* hexagonal niobium mononitride (NbN) (space group P-6m2, hexagonal), vacancy-assisted yttrium migration, occupying the Nb lattice site, associated with a missing Nb atom: optB86b-vdW on r2SCAN geometries (remark: the same calculation in r2SCAN missed its lab check) Q at fixed vacancy concentration 2.38 eV
* cubic RuTi (space group Pm-3m, cubic), vacancy-assisted palladium migration, occupying the Ti lattice site, associated with a missing Ti atom: RPBE on r2SCAN geometries (remark: the same calculation in r2SCAN missed its lab check; may not be converged with the cell's size; an upper bound) Q at fixed vacancy concentration 2.70 eV
* hexagonal molybdenum monocarbide (MoC) (space group P-6m2, hexagonal), vacancy-assisted palladium migration, occupying the C lattice site, associated with a missing C atom: optB86b-vdW on r2SCAN geometries (remark: the same calculation in r2SCAN missed its lab check; an upper bound) Q at fixed vacancy concentration 2.08 eV
* cubic ruthenium monosilicide (RuSi) (space group Pm-3m, cubic), vacancy-assisted lanthanum migration, occupying the Si lattice site, associated with a missing Si atom: r²SCAN (remark: this method missed its lab check) Q at fixed vacancy concentration 1.51 eV
* NiSi (space group Pnma), La migration by the vacancy mechanism, on Si's site, paired with a vacancy of Si, axes b < a < c: r²SCAN (remark: this method missed its lab check; may not be converged with the cell's size; an upper bound) Q at fixed vacancy concentration -0.50 eV
* orthorhombic molybdenum mononitride (MoN) (space group Pnma, orthorhombic), vacancy-assisted palladium migration, on the Mo site, paired with a V_Mo, axes b < c < a: r²SCAN (remark: this method missed its lab check; the perfect host can distort, which makes this less sure; a structure wasn't relaxed in its final electronic state) Q at fixed vacancy concentration 2.19 eV
* orthorhombic zirconium disilicide (ZrSi2) (space group Cmcm, orthorhombic), vacancy-assisted iridium migration, on Zr's site, paired with a Zr vacancy, axes c < a < b: optB86b-vdW on r2SCAN geometries (remark: the same calculation in r2SCAN missed its lab check; an upper bound) Q at fixed vacancy concentration 3.55 eV
* TaB2 (space group P6/mmm), Sb migration by the vacancy mechanism, on Ta's site, paired with a vacancy of Ta: optB86b-vdW on r2SCAN geometries (remark: the same calculation in r2SCAN missed its lab check) Q at fixed vacancy concentration 5.04 eV
* tetragonal N3Nb4 (space group I4/mmm, tetragonal), vacancy-assisted osmium migration, occupying the Nb lattice site, associated with a missing Nb atom: PBEsol on r2SCAN geometries (remark: the same calculation in r2SCAN missed its lab check) Q at fixed vacancy concentration 3.08 eV
* NbSi2 (space group P6222), Fe migration by the vacancy mechanism, on Nb's site, paired with a vacancy of Nb: PBEsol on r2SCAN geometries (remark: the same calculation in r2SCAN missed its lab check; an upper bound) Q at fixed vacancy concentration 4.59 eV
* Mo3Al (space group Pm-3n), Ca migration by the vacancy mechanism, on Mo's site, paired with a vacancy of Mo: r²SCAN (remark: this method missed its lab check; an upper bound) Q at fixed vacancy concentration 2.71 eV
* cubic titanium monocarbide (TiC) (space group Fm-3m, cubic), vacancy-assisted potassium migration, occupying the Ti lattice site, associated with a missing Ti atom: PBEsol on r2SCAN geometries (remark: the same calculation in r2SCAN missed its lab check; an upper bound; a lower path may be missing) Q at fixed vacancy concentration 1.14 eV